a-InGaZnO₄ at a low density of 5.24 g/cm³, O atom (neighbours Ga at 1.79 Å (which has 4 O), Ga at 1.87 Å (5 O), Zn at 1.91 Å (4 O)), defect-free, quenched sample 3, 1 eV broadening, energy scale calibrated to ZnO's measured peak by LAK with a full core hole on r2SCAN geometries (remark: such values missed their lab check; a learned potential made the glass) → O K-edge absorption threshold (taken at a cross-section of 0.25 Mb) 532.80 eV, centroid energy of the O K-edge absorption spectrum between 528 and 548 eV 538.92 eV, photon energy of the 1st of 3 absorption maxima at the oxygen K edge 535.4 eV, energy position of oxygen K-edge XANES peak 2 of 3 537.8 eV, energy of the 3rd of 3 peaks in the O K-edge XAS spectrum 542.7 eV